Computed values

compound; space group; system; method; remark; result; experiment
Ti5NiN; No. 123; -; r²SCAN; -; "density 5.32 g/cm3; E_coh per atom 5.38 eV/atom; density of states at the Fermi level 0.834 per eV per atom"; -
AlWO4; No. 109; -; r²SCAN; -; "shear elastic modulus 127 GPa; Young's modulus E 325 GPa"; -
CsFeTe2; I-4m2; (001) surface; r2SCAN+rVV10; -; E_surf 0.39 J m-2; -
scandium monoboride; No. 187; -; r²SCAN; -; V/N 13.5 Å^3/atom; -
NaLiS; No. 129; -; r2SCAN+rVV10; -; V/N 18.8 Å^3/atom; -
germanium nitride; No. 62; -; r²SCAN; -; net magnetic moment μ 0.00 μB per atom; -
InRhVO6; No. 2; -; r²SCAN; -; V/N 10.8 Å^3/atom; -
Ti4MoOs3; No. 229; -; the RPA on formation and cohesion (on r2SCAN's orbitals); from hcp Ti; random-phase-approximation (RPA) formation energy -0.53 eV/atom; -
Nb4Si; No. 11; -; r²SCAN; -; formation energy from the elements -0.39 eV/atom; -
Ti4Cr2AlSn; P-4m2; -; r²SCAN; -; "density 5.50 g/cm3; energy above the convex hull of competing phases 15 meV per atom; E_coh per atom 4.35 eV/atom; density of states at the Fermi level 0.48 per eV per atom"; -
manganese(II) oxide; No. 187; (0001) surface plane; r2SCAN+U; -; E_surf 0.05 J m-2; -
Ti2NiPd; No. 25; -; r²SCAN; -; "density 7.49 g/cm3; energy above the convex hull of competing phases 70 meV per atom; E_coh per atom 4.94 eV/atom; density of states at the Fermi level 0.93 per eV per atom"; -
Cr2Ge3O10; No. 8; -; r2SCAN+rVV10; -; formation energy from the elements -2.01 eV/atom; -
Hf2SnO5; No. 14; -; r2SCAN+rVV10; -; formation energy from the elements -3.24 eV/atom; -
Sc3BSe6; No. 1; -; r2SCAN+rVV10; -; formation energy from the elements -1.48 eV/atom; -
Ba2Y2S5; No. 11; -; r²SCAN; -; V/N 27.7 Å^3/atom; -
CuTiS2; No. 12; -; r2SCAN+rVV10; -; "density 4.50 g/cm3; energy above the convex hull of competing phases 76 meV per atom; E_coh per atom 4.93 eV/atom; density of states at the Fermi level 0.48 per eV per atom"; -
VN; P63/mmc; -; r²SCAN; -; theoretical band gap 0.00 eV; VN (NaCl type, Fm-3m): band gap 0 eV (a metal, no gap)
Ti5Fe2GaC5; P4/mmm; -; GGA-PBEsol; -; formation energy from the elements -0.69 eV/atom; -
Co3Ni4Ge; No. 166; double counting: fixed, bands: r2scan, kelvin: 600; r2SCAN+DMFT at 600 K with a fixed double counting, paramagnetic; -; paramagnetic DMFT band gap 0.0 eV; -
Pb2ZrO5; No. 14; -; r2SCAN+rVV10; -; formation energy from the elements -2.10 eV/atom; -
NiIn3O6; P21/c; -; r2SCAN+U; -; "largest site-resolved magnetic moment 0.99 μB; μ_0M 0.00 T; energy of the lowest non-ferromagnetic order relative to the ferromagnetic state -1 meV per magnetic atom"; -
Ga2V2S5; No. 166; -; r²SCAN; -; formation energy from the elements -1.03 eV/atom; -
KYGe; No. 62; -; r²SCAN; -; net magnetic moment μ 0.00 μB per atom; -